Calculated properties

cubic HfSb [P213] / PET-OMat-S (machine-learned potential) / longitudinal speed of sound in a polycrystal 3.852 km/s / transverse speed of sound in a polycrystal 1.984 km/s / elastic Debye temperature 234.9 K
trigonal Ti6Bi2N(0001) surface [P-3m1], 14.4 Å film / HSE06 hybrid DFT / density of states within about 0.2 eV of the Fermi level 0.775 states/eV per atom